Computed values

formula  space group  system  method  remark  result
KMgRbSnTe4  I222  -  HLE17  -  hole eff. mass (directional harmonic avg.) 0.884 m0
Ag4BiIn2Sb  Amm2  -  rMS-RPBEl  doubtful: it includes the strain energy of another functional's geometry  formation energy 0.0 eV/atom
Ca2PdAu3In2  P3m1  neutral Au vacancy (next to 3 Au, 4 Ca, 3 In and 1 Pd), 32-atom cell, from the pure elements  r2SCAN+SOC  doubtful: it includes the strain energy of another functional's geometry  E_f 1.1 eV
AsSU  P4/nmm  neutral point defect v_S, 24 atoms/cell  HSE06 hybrid DFT  -  density of states within about 0.4 eV of the Fermi energy 0.375 states/eV per atom; spin polarisation of the electronic states near the Fermi level 40.64 %; net magnetic moment of the simulation cell (spin only) 21.89 μB; maximum spin magnetic moment on a single atom 2.403 μB
AgAu7In2Sn2  C2/m  point defect Al_Sn, 1/4 substitution  HSE06 hybrid DFT  doubtful  density of states within about 0.4 eV of the Fermi energy 0.323 states/eV per atom
CuScZr4  P4/mmm  -  r2SCAN+SOC  doubtful: it includes the strain energy of another functional's geometry  formation energy 0.0 eV/atom
BaPtZn  P63/mmc  -  BEEF-vdW  -  density of states within about 0.4 eV of the Fermi energy 0.433 states/eV per atom
Gd3Pd3Cd2Sn  Amm2  -  PET-OMat-S (machine-learned potential)  -  K0 77 GPa
Bi2Ti  -  (101)-oriented film, thickness of about 9 Å, with substitution of the outermost Bi by As  mBEEF  -  work function Φ 4.3 eV
MgAu3Cu  C2/c  neutral Cu-on-Mg antisite, 30-atom cell  r2SCAN+SOC  -  density of states within about 0.4 eV of the Fermi energy 0.289 states/eV per atom
Cr3Nb6V2Zr  Cmmm  -  GGA-PBEsol  -  K0 182 GPa
lacunar spinel GaNb4S8  -  neutral point defect O_i, 26 atoms/cell  DFT-LDA  -  density of states within about 0.4 eV of the Fermi energy 0.363 states/eV per atom
AlNaP2Se6  -  2D sheet  HSE06 hybrid DFT  -  ionization potential 6.8 eV
Cu2Hf3Zn9  C2/m  neutral point defect Zn_Hf (18-fold site), 28 atoms/cell  GGA-PBEsol  -  density of states within about 0.4 eV of the Fermi energy 0.420 states/eV per atom
Ti2V3C4  C2/m  (001) surface, 6.3 Å film  vdW-DF3-opt1  doubtful: it includes the strain energy of another functional's geometry  surface energy γ 2.5 J/m²
Pt3Zn2(10-11) surface  R-3m  t_film = 4.8 Å  HSE06 hybrid DFT  -  calculated band-gap energy 0.0 eV
HgK4P2(11-20) surface  R-3m  t_film = 11.2 Å  PBE0@PBE  -  ionization potential 3.5 eV
MoRu4Co3  Cmm2  neutral Mo-on-Co antisite (site 2 of 2), 32-atom cell  r2SCAN meta-GGA  doubtful  net magnetic moment of the simulation cell (spin only) 13.56 μB
GeNbTi  P4/nmm  point defect Sc_Ti, 1/8 substitution  HSE06 hybrid DFT  -  ΔE_sub 0.8 eV
La4Pt  I4/m  neutral O interstitial, 25-atom cell  r2SCAN meta-GGA  -  density of states within about 0.4 eV of the Fermi energy 1.168 states/eV per atom
tetragonal scheelite BiVO4  I41/a  Ag substituting for V, 1 in 4  r2SCAN meta-GGA  -  ΔE_sub 11.8 eV
CsIO4  I41/amd  -  GGA-PBEsol  -  hole eff. mass (directional harmonic avg.) 4.084 m0
Na2Li2NpO5  Cm  -  GGA-PBEsol  -  K0 62 GPa
FeRbSe2  C2/c  point defect As_Se, 1/16 substitution  SCAN+rVV10  -  net magnetic moment of the simulation cell (spin only) 1 μB; maximum spin magnetic moment on a single atom 3.453 μB